{"formula": "magnesium cobaltite", "sg": "Fd-3m", "case": "neutral Co-site vacancy (V_Co), 28-atom supercell, elemental reference states", "xc": "DFT-r2SCAN", "remark": "doubtful", "defect formation energy [eV]": 4.76}
{"formula": "ZnNi4Zr", "sg": "F-43m", "case": "neutral antisite Zr on the Zn sublattice (Zr_Zn), 24-atom supercell, elemental reference states", "xc": "DFT-PBEsol", "defect formation energy [eV]": -0.03}
{"formula": "KH3F4", "sg": "R-3c", "case": "neutral F vacancy (next to 3 H), 32-atom cell, from the pure elements", "xc": "SevenNet-l3i5 (machine-learned potential)", "defect formation energy [eV]": 5.89}
{"formula": "ordered MoS0.5Se1.5", "sg": "P3m1", "case": "neutral Mo-site vacancy (V_Mo) (next to 6 Se), 24-atom supercell, elemental reference states", "xc": "PBE+D3(BJ)", "defect formation energy [eV]": 5.19}
{"formula": "ordered InP0.5As0.5", "sg": "P1", "case": "neutral antisite In on the As sublattice (In_As) (site 3 of 3), 24-atom supercell, elemental reference states", "xc": "DFT-PBEsol", "remark": "doubtful", "defect formation energy [eV]": 1.82}
{"formula": "zinc-blende cadmium oxide", "case": "neutral Cd-site vacancy (V_Cd), O-rich limit, 32-atom supercell", "xc": "SevenNet-l3i5 (machine-learned potential)", "defect formation energy [eV]": 2.10}
{"formula": "ordered Ta0.6Nb0.4C", "sg": "C2/m", "case": "neutral C-site vacancy (V_C) (site 2 of 3), 30-atom supercell, elemental reference states", "xc": "DFT (LDA)", "defect formation energy [eV]": 0.43}
{"formula": "zinc-blende aluminum antimonide", "case": "neutral Sb-site vacancy (V_Sb), Al-rich limit, 32-atom supercell", "xc": "PBE+D4", "remark": "doubtful: it includes the strain energy of another functional's geometry", "defect formation energy [eV]": 3.47}
{"formula": "WSSe", "sg": "P-3m1", "case": "neutral Se vacancy, 24-atom cell, from the pure elements", "xc": "DFT (LDA)", "remark": "doubtful: it includes the strain energy of another functional's geometry", "defect formation energy [eV]": 3.08}
{"formula": "Ti6Hf2CN7", "sg": "I4/mmm", "case": "neutral Hf-site vacancy (V_Hf), 32-atom supercell, elemental reference states", "xc": "DFT (LDA)", "remark": "doubtful: it includes the strain energy of another functional's geometry", "defect formation energy [eV]": 5.54}
{"formula": "HfSSe", "sg": "P-6m2", "case": "neutral Hf vacancy (next to 6 Se), 24-atom cell, from the pure elements", "xc": "PET-MAD-S 1.6 (machine-learned potential)", "remark": "doubtful: it includes the strain energy of another functional's geometry", "defect formation energy [eV]": 5.14}
{"formula": "HfZrS3Te", "sg": "P3m1", "case": "neutral S vacancy (site 2 of 3), 24-atom cell, from the pure elements", "xc": "optB88-vdW", "remark": "doubtful: it includes the strain energy of another functional's geometry", "defect formation energy [eV]": 4.21}
{"formula": "KMgBi", "sg": "P4/nmm", "case": "neutral Mg vacancy, 24-atom cell, from the pure elements", "xc": "MACE-MPA-0 (machine-learned potential)", "defect formation energy [eV]": 1.72}
{"formula": "hexagonal tungsten disilicide", "sg": "P6222", "case": "neutral W-site vacancy (V_W), Si-rich limit, 27-atom supercell", "xc": "PET-OMAD-S (machine-learned potential)", "defect formation energy [eV]": 1.33}
{"formula": "Cu6SeS5", "sg": "P3m1", "case": "neutral Cu-site vacancy (V_Cu) (site 1 of 6), 36-atom supercell, elemental reference states", "xc": "DFT-r2SCAN", "defect formation energy [eV]": 0.54}
{"formula": "Ge2STe", "sg": "Cm", "case": "neutral Ge vacancy (6-fold site), 36-atom cell, from the pure elements", "xc": "revTPSS", "remark": "doubtful: it includes the strain energy of another functional's geometry", "defect formation energy [eV]": 0.78}